DFT results

| formula | space group | theory | V/N [Å^3/atom] |
|---|---|---|---|
| Cs4KCuO2S | P4/mmm | SCAN+rVV10 | 33.0 |